Q: What does r²SCAN+rVV10 give for the etch step (*Si)2SiF2 + HCl(g) → (*Si)SiClF2 + *SiH (HCl breaking the Si-Si back bond; once the site has reacted with 1 F2) on Si(100)-(2×1):F with one F per dimer atom (in-plane cell area of 1.18 nm²)?
A: The outward dipole moment of the cell at the TS relative to the unreacted surface is 0.06 e Å, the transition-state Hirshfeld charge of the reacting chlorine atom is 0.01 e, the transition-state Hirshfeld charge of the reacting hydrogen atom is 0.01 e and the outward supercell dipole with surface-bound products minus that of the starting surface is 0.10 e Å.